rev-vdW-DF2 run on Cl diffusion along the coincidence interface of Cu(111) with two sheets of graphene, matched at 12:13 surface cells, rotated by 16.1°, graphene strained by -1.5% and -1.5% (remark: the same calculation in r2SCAN missed its lab check; an idealized interface) finished: Ea along [-101], with any defect formation energy included = 0.57 eV, Ea along [1-21], with any defect formation energy included = 0.57 eV, activation energy in the easiest direction minus the bulk value = -0.81 eV, lowest grain-boundary diffusion activation energy relative to bulk, including the segregation energy = -2.88 eV
r2SCAN run on C migration along the hcp Ru (11-22)[1-100] symmetric tilt GB (remark: this method missed its lab check) finished: Ea along [1-100], with any defect formation energy included = 1.84 eV, Ea along [11-2-3], with any defect formation energy included = 1.56 eV, activation energy in the easiest direction minus the bulk value = 0.10 eV, lowest grain-boundary diffusion activation energy relative to bulk, including the segregation energy = -0.77 eV
RPBE run on Cu diffusion along the coincidence interface of Ru(0001) with Ta-terminated WC-type TaN(0001), periodic interface cell with 16:13 surface cells, 13.9° between the lattices, TaN strain 2.2% × 2.2% (remark: the same calculation in r2SCAN missed its lab check; an idealized interface; metastable, as the host can rebuild around the defect) finished: Ea along [2-1-10], with any defect formation energy included = 3.59 eV, Ea along [01-10], with any defect formation energy included = 3.59 eV, activation energy in the easiest direction minus the bulk value = -0.85 eV, lowest grain-boundary diffusion activation energy relative to bulk, including the segregation energy = -1.49 eV
RPBE run on in-plane Ag diffusion along the coincidence interface between Cu(111) and Si-terminated 3C-SiC(111), periodic interface cell with 13:9 surface cells, 13.9° between the lattices, SiC strain -1.4% × -1.4% (remark: the same calculation in r2SCAN missed its lab check; an idealized interface) finished: Ea along [-101], with any defect formation energy included = 1.38 eV, Ea along [1-21], with any defect formation energy included = 1.38 eV, activation energy in the easiest direction minus the bulk value = -0.18 eV, lowest grain-boundary diffusion activation energy relative to bulk, including the segregation energy = -0.30 eV
RPBE run on Rh self-diffusion along the coincidence interface of Rh(111) with N-terminated wurtzite AlN(000-1), periodic interface cell with 4:3 surface cells, 30° between the lattices, AlN strain -0.1% × -0.1% (remark: the same calculation in r2SCAN missed its lab check; an idealized interface) finished: Ea along [-101], with any defect formation energy included = 1.85 eV, Ea along [1-21], with any defect formation energy included = 1.85 eV
r2SCAN run on O migration along the Σ9 (114)[1-10] symmetrical tilt grain boundary in fcc Au (remark: this method missed its lab check) finished: Ea along [1-10], with any defect formation energy included = 0.26 eV, Ea along [22-1], with any defect formation energy included = 0.74 eV, activation energy in the easiest direction minus the bulk value = -0.30 eV, lowest grain-boundary diffusion activation energy relative to bulk, including the segregation energy = -0.74 eV
RPBE run on diffusion of Ta through the fcc Rh lattice (remark: the same calculation in r2SCAN missed its lab check) finished: total activation energy for diffusion = 3.45 eV
RPBE run on O diffusion along the Σ17 (530)[001] symmetric tilt grain boundary in bcc Mo (remark: the same calculation in r2SCAN missed its lab check) finished: Ea along [001], with any defect formation energy included = 0.97 eV, Ea along [3-50], with any defect formation energy included = 1.19 eV
RPBE run on interfacial diffusion of Pd at the Cu(111)/TaN(0001) coincidence interface with N-terminated WC-type TaN, periodic interface cell with 4:3 surface cells, 30° between the lattices, TaN strain -0.6% × -0.6% (remark: the same calculation in r2SCAN missed its lab check; an idealized interface) finished: Ea along [-101], with any defect formation energy included = 1.06 eV, Ea along [1-21], with any defect formation energy included = 1.06 eV, activation energy in the easiest direction minus the bulk value = -0.76 eV, lowest grain-boundary diffusion activation energy relative to bulk, including the segregation energy = -0.80 eV
RPBE run on Ag diffusion along the coincidence interface between Cu (111) and Ti (0001), domain matching at 4:3 surface unit cells, 30° twist, Ti carrying strains of -0.6% and -0.6% (remark: the same calculation in r2SCAN missed its lab check; an idealized interface) finished: Ea along [-101], with any defect formation energy included = 1.26 eV, Ea along [1-21], with any defect formation energy included = 1.26 eV
r2SCAN run on S diffusion along the Σ13 (320)[001] symmetric tilt grain boundary in fcc Cu (remark: this method missed its lab check) finished: Ea along [001], with any defect formation energy included = 0.85 eV, Ea along [2-30], with any defect formation energy included = 1.45 eV
RPBE run on N diffusion along the Σ3(112)[1-10] symmetric tilt GB in bcc W (remark: the same calculation in r2SCAN missed its lab check) finished: Ea along [1-10], with any defect formation energy included = 1.71 eV, Ea along [11-1], with any defect formation energy included = 1.87 eV, activation energy in the easiest direction minus the bulk value = 1.03 eV, lowest grain-boundary diffusion activation energy relative to bulk, including the segregation energy = -0.65 eV